First-principles data

Task: estimate the DFT (r2SCAN) result for Mg2PdZn (space group Fm-3m).
Answer: share of sunlight that a flat surface absorbs 21 %, plasmonic quality −ε1/ε2 at 633 nm 0.48, reflectance at 633 nm 67 % and transmittance of daylight through a film 10 nm thick 20 %

Task: estimate the DFT (r2SCAN) result for LiAuAl (space group P6_3/mmc).
Answer: share of sunlight that a flat surface absorbs 22 %, plasmonic quality −ε1/ε2 at 300 nm 0.89, reflectance at 300 nm 58 % and transmittance of daylight through a film 10 nm thick 28 %

Q: What does DFT (r2SCAN) give for Mg3Hg2 (space group P4/mbm)?
A: The share of sunlight that a flat surface absorbs is 17 %, the plasmonic quality −ε1/ε2 at 633 nm is 1.16, the reflectance at 633 nm is 79 % and the transmittance of daylight through a film 10 nm thick is 21 %.

Task: estimate the DFT (r2SCAN) result for SrCa3Pt (space group Amm2).
Answer: share of sunlight that a flat surface absorbs 35 %, plasmonic quality −ε1/ε2 at 633 nm 1.24, reflectance at 633 nm 68 %, transmittance of daylight through a film 10 nm thick 58 %, contrast of the reflectance between polarisations at 633 nm 5 points and ratio of the second-greatest to the greatest of the three principal plasma energies 0.93

Task: estimate the r2SCAN+rVV10 result for Hf2SnN MAX phase (space group P6_3/mmc).
Answer: share of sunlight that a flat surface absorbs 38 %, plasmonic quality −ε1/ε2 at 633 nm 0.00, reflectance at 633 nm 50 % and contrast of the reflectance between polarisations at 633 nm 3 points

Q: What does DFT (r2SCAN) give for Mg2Hg (space group P4/nmm)?
A: The share of sunlight that a flat surface absorbs is 20 %, the plasmonic quality −ε1/ε2 at 800 nm is 0.58, the reflectance at 800 nm is 71 %, the transmittance of daylight through a film 10 nm thick is 21 %, the contrast of the reflectance between polarisations at 800 nm is 2 points and the ratio of the second-greatest to the greatest of the three principal plasma energies is 1.

Task: estimate the DFT (r2SCAN) result for YPdGa (space group Pnma).
Answer: share of sunlight that a flat surface absorbs 40 %, plasmonic quality −ε1/ε2 at 633 nm 0.49, reflectance at 633 nm 61 % and share of daylight that a film 10 nm thick passes 37 %

Task: estimate the DFT (r2SCAN) result for ZrNbP (space group Pnma).
Answer: share of sunlight that a flat surface absorbs 44 %, plasmonic quality −ε1/ε2 at 633 nm 0.00 and reflectance at 633 nm 55 %

Task: estimate the DFT (r2SCAN) result for Y2Mg4Cd2Te (space group I4/mmm).
Answer: share of sunlight that a flat surface absorbs 29 %, plasmonic quality −ε1/ε2 at 800 nm 0.30, reflectance at 800 nm 66 % and transmittance of daylight through a film 10 nm thick 18 %

Q: What does DFT (r2SCAN) give for Li2NiSn (space group F-43m)?
A: The share of sunlight that a flat surface absorbs is 33 %, the plasmonic quality −ε1/ε2 at 633 nm is 1.04, the reflectance at 633 nm is 63 %, the transmittance of daylight through a film 10 nm thick is 51 %, the contrast of the reflectance between polarisations at 633 nm is 0 points and the mean ε2 of the transitions between bands from 800 to 2500 nm is 11.5.

Q: What does r2SCAN+rVV10 give for InTiS2 (space group R-3m)?
A: The share of sunlight that a flat surface absorbs is 44 %, the plasmonic quality −ε1/ε2 at 633 nm is 0.36 and the reflectance at 633 nm is 56 %.

Q: What does DFT (r2SCAN) give for BaPdGe (space group P2_13)?
A: The share of sunlight that a flat surface absorbs is 50 %, the plasmonic quality −ε1/ε2 at 633 nm is 0.00, the reflectance at 633 nm is 48 %, the transmittance of daylight through a film 10 nm thick is 26 %, the contrast of the reflectance between polarisations at 633 nm is 0 points and the ratio of the second-greatest to the greatest of the three principal plasma energies is 1.

Q: What does DFT (r2SCAN) give for PtInGa (space group F-43m)?
A: The share of sunlight that a flat surface absorbs is 24 %, the plasmonic quality −ε1/ε2 at 800 nm is 2.91, the reflectance at 800 nm is 89 % and the transmittance of daylight through a film 10 nm thick is 51 %.

Task: estimate the r2SCAN+rVV10 result for Li6HgBi (space group P-6m2).
Answer: share of sunlight that a flat surface absorbs 58 %, plasmonic quality −ε1/ε2 at 555 nm 0.00, reflectance at 555 nm 33 %, transmittance of daylight through a film 10 nm thick 49 %, contrast of the reflectance between polarisations at 555 nm 8 points and ratio of the second-greatest to the greatest of the three principal plasma energies 1

Task: estimate the DFT (r2SCAN) result for C49 HfSi2 (space group Cmcm).
Answer: share of sunlight that a flat surface absorbs 46 %, plasmonic quality −ε1/ε2 at 450 nm 0.00, reflectance at 450 nm 52 % and contrast of the reflectance between polarisations at 450 nm 6 points

Task: estimate the DFT (r2SCAN) result for MgZnGe (space group P4/nmm).
Answer: share of sunlight that a flat surface absorbs 49 %, plasmonic quality −ε1/ε2 at 250 nm 1.59, reflectance at 250 nm 74 %, transmittance of daylight through a film 10 nm thick 14 %, contrast of the reflectance between polarisations at 250 nm 2 points and ratio of the second-greatest to the greatest of the three principal plasma energies 1